DFT results

Ca$_{3}$Co$_{2}$Cu$_{2}$P$_{4}$ (P-3m1, No. 164) was studied in r²SCAN, where its net spin moment equals 0.00 μB/atom.
Sr$_{3}$Fe$_{2}$IrO$_{9}$ (P-3m1, No. 164) was studied in r2SCAN+U, where its net spin moment equals 0.00 μB/atom.